A F dopant on a B site (F_B) (site 1 of 2) in Fe₄Y₃B₄C₃ (I4/mmm, no. 139) (12.5% F) was studied in DFT (PBEsol), where its lattice constant a equals 3.463 Å, its cell parameter along the c axis equals 27.45 Å, its average distance from the dopant site to its nearest neighbor equals 2.163 Å and its change in cell volume per atom equals 2.912 %.

ScZnCrO4 (Imma) was studied in DFT (PBEsol), where its lattice constant a equals 5.862 Å, its lattice parameter b equals 6.121 Å and its cell parameter along the c axis equals 8.465 Å.

Pt₇CaSr₂Si₂ (C2/m, no. 12) was studied in DFT (r2SCAN), where its lattice constant a equals 9.709 Å, its lattice parameter b equals 5.609 Å and its cell parameter along the c axis equals 8.856 Å.

Within DFT (r2SCAN), Zn₂SiO₅ (Imm2, no. 44) is found to have a lattice constant a of 7.685 Å, a lattice parameter b of 11.12 Å and a cell parameter along the c axis of 5.079 Å.